r²SCAN gives KLaZrSnO6 (I-4, no. 82) ((110) biaxial strain, ε = +1%) a direction-averaged hole mass m_h (harmonic mean) of 1.729 m_e, an energy relative to the unstrained structure of 2.788 meV per atom and a mean in-plane stress (negative in compression) of 3.362 GPa.
GGA-PBEsol gives Pb4ZnS5 (I4) (remark: doubtful) a direction-averaged hole mass m_h (harmonic mean) of 0.416 m_e.
PBEsol+U+SOC gives GdAgOTe (P4/nmm, no. 129) a direction-averaged hole mass m_h (harmonic mean) of 0.281 m_e, a highest spin magnetic moment among all atomic sites of 6.816 μB and a magnitude of the largest atomic orbital magnetic moment of 0.009 μB.
rVV10 gives C7H6N4Te (P-1, no. 2) (remark: doubtful: the cell isn't fully relaxed) a direction-averaged hole mass m_h (harmonic mean) of 2.675 m_e, a G_Hill of 3.81 GPa, a VRH Young's modulus of 10.40 GPa and a Poisson's ratio (Hill) of 0.364.
r²SCAN gives alpha-boron trioxide (P3_121, no. 152) (remark: doubtful) a direction-averaged hole mass m_h (harmonic mean) of 3.395 m_e.
optB88-vdW predicts that gallium dibromide (GaBr2) (Cm, no. 8) (in the GaI2 lattice) has a direction-averaged hole mass m_h (harmonic mean) of 2.381 m_e.
GGA-PBEsol gives hemusite (Cu6SnMoS8) (applied [110]–[001] shear of +3.6%) a direction-averaged hole mass m_h (harmonic mean) of 0.419 m_e, an energy relative to the unstrained structure of 2.438 meV per atom and a σ_shear of 1.130 GPa.
GGA-PBEsol predicts that Ba2CdS3 (P-3m1, no. 164) (remark: doubtful) has a direction-averaged hole mass m_h (harmonic mean) of 0.648 m_e.
r²SCAN gives ordered Si0.5Ge0.5 (P-6m2, no. 187) ((10-10) biaxial strain, ε = +1.5%) a direction-averaged hole mass m_h (harmonic mean) of 0.178 m_e, an energy relative to the unstrained structure of 5.623 meV per atom and a mean in-plane stress (negative in compression) of 2.856 GPa.
vdW-DF2 predicts that ordered Hf0.5Zr0.5Mo2O8 (C2, no. 5) (remark: doubtful) has a direction-averaged hole mass m_h (harmonic mean) of 2.210 m_e.
mTASK gives CsO2Cl (Cmcm, no. 63) a direction-averaged hole mass m_h (harmonic mean) of 2.956 m_e.
GGA-PBEsol predicts that lithium thiogallate (LiGaS2) (I-42d, no. 122) has a direction-averaged hole mass m_h (harmonic mean) of 0.584 m_e and a median photon energy of the optical transitions of 6.179 eV.
GGA-PBEsol predicts that C8O4S2 (Pnnm, no. 58) has a direction-averaged hole mass m_h (harmonic mean) of 1.359 m_e.
r²SCAN+D3(BJ) gives SnCl3F3Si (C2/m, no. 12) (remark: doubtful) a direction-averaged hole mass m_h (harmonic mean) of 2.672 m_e.
N12 predicts that YGeTaO6 (P312, no. 149) ((0001) biaxial strain, ε = -3%) has a direction-averaged hole mass m_h (harmonic mean) of 2.129 m_e, a median photon energy of the optical transitions of 9.088 eV, an energy relative to the unstrained structure of 25.39 meV per atom and a mean in-plane stress (negative in compression) of -11.23 GPa.
LDA gives BaSnO3 (P21/m) (remark: doubtful) a direction-averaged hole mass m_h (harmonic mean) of 7.861 m_e.
r²SCAN predicts that ordered Cs0.5K0.5HCl2 (I422, no. 97) (in the CsKH2Br4 lattice) (remark: doubtful) has a direction-averaged hole mass m_h (harmonic mean) of 2.129 m_e.
LDA gives cristobalite-type germania (P4_12_12, no. 92) (uniaxially strained by -0.8% along [110]) a direction-averaged hole mass m_h (harmonic mean) of 2.279 m_e, an energy relative to the unstrained structure of 0.103 meV per atom and a σ (uniaxial, tension positive) of -0.298 GPa.
GGA-PBEsol gives 3R-silver indium oxide (applied [11-20]–[0001] shear of +3.6%) (remark: doubtful: the gap is so narrow that the bands may be inverted) a direction-averaged hole mass m_h (harmonic mean) of 1.149 m_e.
PBEsol+D3(BJ) predicts that CI3F (Pnma, no. 62) (in the CBr3F lattice) has a direction-averaged hole mass m_h (harmonic mean) of 0.541 m_e.
GLLB-SC predicts that ordered In0.75Ga0.25Se (P3m1, no. 156) has a direction-averaged hole mass m_h (harmonic mean) of 0.240 m_e.
r²SCAN predicts that YSc4GaN6 (P2/m, no. 10) has a direction-averaged hole mass m_h (harmonic mean) of 0.395 m_e.
r²SCAN gives Bi2Si3O9 (P6_3/m, no. 176) (uniaxially strained by -1.2% along [1-100]) a direction-averaged hole mass m_h (harmonic mean) of 1.931 m_e, an energy relative to the unstrained structure of 0.929 meV per atom and a σ (uniaxial, tension positive) of -1.599 GPa.
r²SCAN predicts that ordered CuIn0.5Al0.5O2 (P2/m, no. 10) ((100) biaxial strain, ε = +1%) (remark: doubtful) has a direction-averaged hole mass m_h (harmonic mean) of 1.202 m_e.